First-principles data

| Formula | Space group | Case | observed | Theory | Result |
|---|---|---|---|---|---|
| palladium monoselenide | P4$_2$/m | - | a = 6.73, c = 6.91 Å (B34), density 7.8 g/cm³ | GGA-PBE | unit-cell edge length a 6.838 angstrom; c lattice constant 7.010 angstrom; calculated density 7.513 g/cm^3; average nearest-neighbor distance ⟨d$_{NN}$⟩ 2.470 angstrom; shortest Pd–X distance (X any atom) 2.461 angstrom |
| Ni$_2$Au | I4/mmm | ferromagnetic | - | GGA-PBEsol | unit-cell edge length a 2.971 angstrom; c lattice constant 8.567 angstrom; calculated density 13.80 g/cm^3; average nearest-neighbor distance ⟨d$_{NN}$⟩ 2.473 angstrom |
| SnS2 | - | sheet | - | r²SCAN | unit-cell edge length a 3.670 angstrom; average nearest-neighbor distance ⟨d$_{NN}$⟩ 2.574 angstrom; vertical height h between the lowest and highest atoms 2.925 angstrom; shortest Sn–neighbor distance in the first coordination shell 2.574 angstrom; largest Sn–ligand distance in the first coordination shell 2.574 angstrom |
| MoTiSi$_4$ | F222 | +1% uniaxial strain parallel to [100] | - | GGA-PBEsol | unit-cell edge length a 4.699 angstrom; unit-cell parameter b 8.177 angstrom; c lattice constant 8.498 angstrom; calculated density 5.211 g/cm^3; average nearest-neighbor distance ⟨d$_{NN}$⟩ 2.504 angstrom; shortest Ti–neighbor distance in the first coordination shell 2.534 angstrom |